r2SCAN gives Nb2Pd3 in Immm (+3% uniaxial strain along [010], other dimensions held) a minimum optical phonon frequency ω_min at the Γ point (imaginary modes negative) of 77.74 1/cm.
HSE12s gives CaZnP in C2/m (+3% uniaxial strain along [010], other dimensions held) a minimum optical phonon frequency ω_min at the Γ point (imaginary modes negative) of 122.3 1/cm.
PBEsol gives Ca3MgPNI2 in #6 a minimum optical phonon frequency ω_min at the Γ point (imaginary modes negative) of 55.41 1/cm, an ε∞ (isotropic average) of 6.282 and an isotropically averaged refractive index n(λ → ∞) of 2.506.
r2SCAN gives ordered Al0.5Ga0.5TaO4 in #8 a minimum optical phonon frequency ω_min at the Γ point (imaginary modes negative) of 91.86 1/cm, an ε∞ (isotropic average) of 3.795 and an isotropically averaged refractive index n(λ → ∞) of 1.948.
PET-MAD-S 1.6 (machine-learned potential) gives K2InBr5 in #5 a minimum optical phonon frequency ω_min at the Γ point (imaginary modes negative) of 27.83 1/cm.
HSE06 gives Ni6BiSb in Cmmm (remark: doubtful: it relaxed to a cell whose proportions differ from the given one's by over 8%) a minimum optical phonon frequency ω_min at the Γ point (imaginary modes negative) of 14.96 1/cm.
HSE12s predicts that Mg2Rh3In in #65 has a minimum optical phonon frequency ω_min at the Γ point (imaginary modes negative) of 93.53 1/cm.
PBEsol0 gives ordered In0.2Ga0.4Al0.4As in #119 a minimum optical phonon frequency ω_min at the Γ point (imaginary modes negative) of 55.56 1/cm.